We ran RPBE//rev-vdW-DF2 on the reaction MoCl4* + H* → MoCl3* + HCl* on Mo(321) precovered with 10.8 H per nm² (1.11 nm² cell) (remark: an adsorbed state may be short-lived; it may split as it lands; the layer rearranges into a higher form than its reference, and a lower one may exist; only an estimate, as no saddle converged) and found that its Ea relative to separately adsorbed reactants is 1.75 eV.